Relaxed structures from a DFT study of these cases, among others:
- the reaction Ga(C2H5)2* + F* + C2H6(g) → Ga(C2H5)3* + HF(g) at a top Ga atom (originally bonded to 5 F) on GaF3(01-12) at its fivefold site
- the reaction Ga(C2H5)3* → Ga vacancy + Ga(C2H5)3(g) at a top Ga atom (originally bonded to 5 F) on GaF3(01-12) at its fivefold site
- the reaction Ga* + 3 F* → Ga vacancy + GaF3(g) at a top Ga atom (originally bonded to 5 F) on GaF3(01-12) at its fivefold site
- the reaction Ga* + 3 F* + 3 C2H6(g) → Ga vacancy + Ga(C2H5)3(g) + 3 HF(g) at a top Ga atom (originally bonded to 5 F) on GaF3(01-12) at its fivefold site
- the vacancy left by removing a top Ga atom (originally bonded to 5 F) and 3 F on GaF3(01-12) at its fivefold site
- the etch reaction GaF3(s) + 3 C2H6(g) → Ga(C2H5)3(g) + 3 HF(g) of bulk GaF3 (R-3c)
- gaseous Ga(C2H5)3
- the reaction Ga(C2H5)2* + F* + Zn(C2H5)2(g) → Ga(C2H5)3* + ZnF(C2H5)(g) at a top Ga atom (originally bonded to 5 F) on GaF3(01-12) at its fivefold site

They can include metastable forms and reference structures, such as a clean host or a free molecule. Learned potentials proposed many of the starting structures, and made any amorphous part.

A slab (C6F141Ga48H15), relaxed in r2SCAN+rVV10 with the first 56 atoms held:
210
Lattice="14.2072 0 0 0.9766 14.1736 0 0 0 30" pbc="T T F"
F 6.819 0.623 6
F 13.922 0.623 6
F 3.511 4.167 6.001
F 10.614 4.166 6
F 7.306 7.71 6
F 14.411 7.71 6
F 3.999 11.253 6
F 11.103 11.253 6
F 2.131 0.551 7.268
F 9.235 0.551 7.268
F 4.355 1.89 7.332
F 11.459 1.89 7.331
F 5.927 4.095 7.269
F 13.031 4.095 7.268
F 1.047 5.433 7.332
F 8.151 5.433 7.331
F 2.62 7.638 7.269
F 9.723 7.638 7.268
F 4.843 8.977 7.332
F 11.947 8.977 7.331
F 6.415 11.182 7.269
F 13.519 11.181 7.269
F 1.536 12.52 7.332
F 8.639 12.52 7.331
Ga 0.254 0.226 7.605
Ga 7.357 0.226 7.605
Ga 4.05 3.77 7.606
Ga 11.153 3.77 7.605
Ga 0.742 7.313 7.606
Ga 7.846 7.313 7.605
Ga 4.538 10.857 7.606
Ga 11.642 10.857 7.605
Ga 3.792 0.278 8.02
Ga 10.896 0.278 8.02
Ga 0.484 3.821 8.02
Ga 7.588 3.821 8.02
Ga 4.28 7.365 8.02
Ga 11.384 7.365 8.02
Ga 0.973 10.908 8.02
Ga 8.076 10.908 8.02
F 7.137 2.047 8.249
F 14.241 2.047 8.249
F 2.252 3.317 8.225
F 9.355 3.317 8.225
F 3.829 5.591 8.25
F 10.933 5.591 8.249
F 6.048 6.86 8.226
F 13.151 6.86 8.225
F 7.626 9.134 8.249
F 14.729 9.134 8.25
F 2.74 10.403 8.226
F 9.844 10.403 8.225
F 4.318 12.678 8.249
F 11.421 12.678 8.249
F 6.536 13.947 8.225
F 13.639 13.947 8.225
F 1.313 6.913 9.421
F 11.703 3.449 9.453
F 4.555 3.468 9.474
F 8.322 7.017 9.485
F 5.05 10.517 9.46
F 12.123 10.584 9.52
F 1.727 14.12 9.486
F 8.85 14.077 9.456
F 3.425 0.905 9.698
F 10.522 0.882 9.702
F 7.193 4.425 9.7
F 14.327 4.448 9.718
F 3.856 7.945 9.721
F 11.101 7.959 9.719
F 14.83 11.436 9.723
F 7.723 11.502 9.711
F 5.753 0.907 10.832
F 8.104 2.248 10.843
F 9.56 4.433 10.811
F 11.97 5.776 10.85
F 5.299 12.879 10.84
F 12.874 0.938 10.9
F 1.006 2.26 10.924
F 2.446 4.458 10.889
F 4.754 5.811 10.918
F 6.231 7.966 10.908
F 8.597 9.305 10.93
F 2.94 11.486 10.873
F 12.38 12.864 10.924
F 13.447 7.958 11.031
F 1.498 9.247 10.966
F 10.074 11.528 10.953
Ga 1.011 7.481 11.117
Ga 7.554 0.471 11.204
Ga 4.259 4.005 11.23
Ga 11.358 4.017 11.19
Ga 4.759 11.111 11.203
Ga 0.45 0.469 11.287
Ga 8.05 7.543 11.286
Ga 11.868 11.097 11.373
Ga 4.026 0.475 11.468
Ga 11.114 0.474 11.464
Ga 0.704 4.019 11.478
Ga 7.825 4.01 11.458
Ga 11.613 7.526 11.511
Ga 4.492 7.588 11.482
Ga 1.203 11.094 11.519
Ga 8.315 11.11 11.48
F 9.812 7.01 11.707
F 15.03 12.919 11.738
F 2.227 0.042 11.771
F 9.292 0.074 11.813
F 3.71 2.309 11.844
F 10.813 2.322 11.787
F 6.002 3.595 11.815
F 7.484 5.816 11.824
F 11.333 9.336 11.819
F 4.213 9.394 11.849
F 13.637 10.604 11.821
F 6.496 10.665 11.79
F 7.976 12.947 11.812
F 13.121 3.645 11.868
F 0.477 5.881 11.917
F 2.662 7.196 11.942
F 10.996 4.668 12.946
F 7.156 1.144 12.952
F 3.887 4.649 13.005
F 4.421 11.732 12.964
F 0.214 1.077 13.09
F 7.64 8.057 13.081
F 4.558 0.137 13.223
F 11.642 0.141 13.182
F 8.396 3.68 13.203
F 12.215 7.135 13.234
F 1.722 10.585 13.218
F 8.845 10.789 13.203
F 11.678 11.576 13.194
F 1.256 3.766 13.27
F 4.901 7.258 13.302
F 10.053 8.278 13.833
F 2.142 12.973 13.828
F 11.883 2.432 14.282
F 6.307 4.605 14.345
F 6.792 11.731 14.31
F 9.535 1.158 14.364
F 4.917 2.428 14.42
F 8.683 6.003 14.429
F 13.988 11.898 14.433
F 9.125 13.141 14.434
F 2.491 0.942 14.525
F 12.347 9.373 14.502
Ga 7.767 0.758 14.632
Ga 11.528 4.187 14.627
F 5.406 9.533 14.564
Ga 5.042 11.371 14.648
Ga 4.535 4.207 14.661
F 13.366 4.386 14.73
Ga 0.729 0.388 14.801
Ga 8.473 7.84 14.792
Ga 11.316 0.712 15.017
Ga 11.485 7.8 14.971
Ga 8.572 11.374 15.047
Ga 1.572 11.566 14.964
Ga 4.304 0.689 15.106
Ga 0.996 3.932 15.122
Ga 8.085 4.27 15.051
Ga 4.989 7.713 15.118
Ga 12.222 11.295 15.092
F 13.147 0.306 15.271
F 2.891 3.689 15.334
F 11.365 5.895 15.283
F 8.014 9.541 15.335
F 10.308 10.841 15.327
F 3.401 11.005 15.325
F 11.716 13.158 15.341
F 6.155 0.285 15.378
F 7.585 2.432 15.404
F 9.909 3.789 15.394
F 4.42 5.866 15.458
F 6.734 7.355 15.527
F 4.905 13.025 15.476
F 0.599 2.215 15.594
F 1.11 10.27 16.044
F 1.071 5.348 16.12
F 9.869 7.787 16.111
F 1.85 13.191 16.123
F 3.802 8.264 16.239
F 12.626 7.715 16.417
F 11.053 1.429 16.601
F 8.061 11.923 16.631
F 4.009 1.338 16.701
F 7.652 4.822 16.65
H 13.454 10.137 16.852
C 12.647 10.878 16.984
H 1.192 8.048 17.157
H 11.721 10.443 17.37
H 14.015 12.515 17.41
C 13.13 12.044 17.839
H 12.359 12.811 17.922
C 0.879 8.234 18.184
Ga 13.168 8.503 18.151
H 10.687 8.498 18.478
H 1.361 9.165 18.488
H 0.793 6.137 18.789
H 13.394 11.731 18.854
H 2.341 6.911 19.075
C 1.261 7.071 19.104
C 11.521 8.425 19.179
H 11.481 7.414 19.6
H 11.428 10.488 19.887
H 0.981 7.255 20.144
C 11.416 9.473 20.288
H 10.486 9.356 20.847
H 12.237 9.394 21.004

A slab (C6F141Ga48H15), relaxed in r2SCAN+rVV10 with the first 56 atoms held:
210
Lattice="14.2072 0 0 0.9766 14.1736 0 0 0 30" pbc="T T F"
F 6.819 0.623 6
F 13.922 0.623 6
F 3.511 4.167 6.001
F 10.614 4.166 6
F 7.306 7.71 6
F 14.411 7.71 6
F 3.999 11.253 6
F 11.103 11.253 6
F 2.131 0.551 7.268
F 9.235 0.551 7.268
F 4.355 1.89 7.332
F 11.459 1.89 7.331
F 5.927 4.095 7.269
F 13.031 4.095 7.268
F 1.047 5.433 7.332
F 8.151 5.433 7.331
F 2.62 7.638 7.269
F 9.723 7.638 7.268
F 4.843 8.977 7.332
F 11.947 8.977 7.331
F 6.415 11.182 7.269
F 13.519 11.181 7.269
F 1.536 12.52 7.332
F 8.639 12.52 7.331
Ga 0.254 0.226 7.605
Ga 7.357 0.226 7.605
Ga 4.05 3.77 7.606
Ga 11.153 3.77 7.605
Ga 0.742 7.313 7.606
Ga 7.846 7.313 7.605
Ga 4.538 10.857 7.606
Ga 11.642 10.857 7.605
Ga 3.792 0.278 8.02
Ga 10.896 0.278 8.02
Ga 0.484 3.821 8.02
Ga 7.588 3.821 8.02
Ga 4.28 7.365 8.02
Ga 11.384 7.365 8.02
Ga 0.973 10.908 8.02
Ga 8.076 10.908 8.02
F 7.137 2.047 8.249
F 14.241 2.047 8.249
F 2.252 3.317 8.225
F 9.355 3.317 8.225
F 3.829 5.591 8.25
F 10.933 5.591 8.249
F 6.048 6.86 8.226
F 13.151 6.86 8.225
F 7.626 9.134 8.249
F 14.729 9.134 8.25
F 2.74 10.403 8.226
F 9.844 10.403 8.225
F 4.318 12.678 8.249
F 11.421 12.678 8.249
F 6.536 13.947 8.225
F 13.639 13.947 8.225
F 11.693 3.408 9.445
F 4.572 3.442 9.463
F 1.231 7.019 9.517
F 8.311 7.01 9.49
F 5.087 10.533 9.452
F 12.128 10.589 9.526
F 1.764 14.091 9.473
F 8.856 14.075 9.464
F 10.532 0.849 9.722
F 3.41 0.89 9.708
F 7.195 4.409 9.707
F 14.292 4.418 9.701
F 3.923 8 9.694
F 10.995 7.958 9.696
F 7.741 11.502 9.721
F 14.801 11.582 9.678
F 5.765 0.905 10.848
F 9.561 4.393 10.818
F 11.937 5.74 10.829
F 13.338 7.94 10.819
F 1.57 9.351 10.754
F 2.985 11.557 10.796
F 12.89 0.864 10.888
F 1.002 2.241 10.938
F 8.116 2.231 10.865
F 2.462 4.407 10.856
F 4.829 5.79 10.887
F 6.247 7.974 10.931
F 5.315 12.895 10.864
F 8.6 9.308 10.955
F 10.09 11.53 10.985
F 12.41 12.848 10.979
Ga 0.476 0.445 11.23
Ga 7.569 0.461 11.214
Ga 4.272 4.019 11.205
Ga 11.37 3.991 11.176
Ga 4.768 11.111 11.19
Ga 8.061 7.533 11.29
Ga 0.938 7.614 11.332
Ga 0.7 4.043 11.445
Ga 1.235 11.071 11.379
Ga 11.889 11.066 11.378
Ga 4.034 0.488 11.468
Ga 11.125 0.451 11.491
Ga 7.825 4.001 11.463
Ga 11.631 7.522 11.454
Ga 4.491 7.581 11.451
Ga 8.327 11.106 11.49
F 9.818 7.011 11.716
F 2.229 0.064 11.844
F 10.843 2.29 11.816
F 6.008 3.579 11.827
F 7.501 5.803 11.839
F 2.746 7.105 11.808
F 11.334 9.332 11.827
F 4.227 9.412 11.847
F 13.683 10.633 11.803
F 6.499 10.697 11.818
F 7.993 12.946 11.832
F 9.307 0.063 11.852
F 3.736 2.312 11.852
F 13.117 3.586 11.851
F 0.439 5.814 11.882
F 0.985 12.901 11.873
F 10.978 4.618 12.94
F 7.159 1.124 12.975
F 3.893 4.657 12.988
F 0.679 8.227 12.977
F 4.398 11.77 12.962
F 0.121 1.05 13.055
F 7.64 8.046 13.091
F 1.921 10.731 13.102
F 4.545 0.155 13.248
F 11.694 0.171 13.233
F 8.388 3.655 13.217
F 12.157 7.093 13.206
F 8.829 10.812 13.234
F 11.692 11.554 13.21
F 1.273 3.718 13.251
F 4.921 7.259 13.294
F 10.038 8.308 13.83
F 9.545 1.142 14.408
F 11.971 2.416 14.414
F 6.311 4.596 14.365
F 8.698 5.987 14.425
F 14.025 11.742 14.383
F 6.777 11.758 14.369
F 2.429 0.986 14.464
F 4.873 2.44 14.501
F 12.336 9.354 14.499
F 5.426 9.536 14.524
F 9.122 13.144 14.515
Ga 4.529 4.239 14.644
Ga 11.539 4.186 14.607
F 13.378 4.475 14.591
Ga 5.023 11.35 14.624
Ga 0.647 0.667 14.746
Ga 7.756 0.755 14.659
Ga 8.477 7.831 14.788
Ga 1.516 11.188 14.836
Ga 11.489 7.761 14.913
F 2.03 13.028 14.946
Ga 0.992 4.107 15.046
Ga 8.103 4.263 15.049
Ga 4.275 0.671 15.098
Ga 11.313 0.695 15.061
Ga 5.007 7.716 15.091
Ga 12.196 11.23 15.091
Ga 8.557 11.356 15.082
F 2.858 3.785 15.327
F 11.353 5.865 15.299
F 3.374 10.904 15.295
F 11.778 13.124 15.33
F 6.121 0.299 15.407
F 13.216 0.299 15.448
F 7.586 2.422 15.427
F 9.927 3.747 15.378
F 8.007 9.53 15.354
F 10.3 10.828 15.358
F 4.422 5.887 15.459
F 6.747 7.342 15.528
F 4.828 13.002 15.451
F 0.562 2.37 15.583
F 9.879 7.761 16.092
F 1.112 10.074 16.099
F 0.998 5.426 16.162
F 3.89 8.299 16.271
F 12.625 7.679 16.375
F 3.832 1.244 16.688
F 11.05 1.334 16.674
F 7.702 4.81 16.66
F 8.08 11.889 16.684
H 13.391 10.065 16.912
C 12.68 10.902 16.985
H 1.136 7.979 17.262
H 14.248 12.384 17.286
H 11.739 10.595 17.446
C 13.314 12.059 17.749
H 12.651 12.924 17.778
Ga 13.06 8.348 18.157
C 0.762 8.051 18.284
H 10.583 8.668 18.307
H 1.436 10.089 18.64
H 0.87 7.056 18.73
H 13.549 11.787 18.782
C 11.341 8.426 19.055
H 2.599 8.855 19.092
C 1.535 9.099 19.085
H 11.125 7.403 19.38
H 11.469 10.426 19.919
H 1.201 9.157 20.123
C 11.294 9.396 20.236
H 10.315 9.372 20.72
H 12.039 9.153 20.996
